First-principles data

Calculations on CoPtSi2 (Pmn21, no. 31) with HSE06 hybrid DFT (remark: doubtful: it includes the strain energy of another functional's geometry) yield a formation energy of -0.58 eV/atom.
Calculations on K3Lu3Se4S2 (C2/m, no. 12) with optB88-vdW (remark: doubtful: it includes the strain energy of another functional's geometry) yield a formation energy of -1.90 eV/atom.
With WC, we obtain for HfTaNbIr (F-43m, no. 216) a formation energy of -0.45 eV/atom.
Calculations on LiBeP (F-43m) with r2SCAN meta-GGA yield a formation energy of -0.60 eV/atom.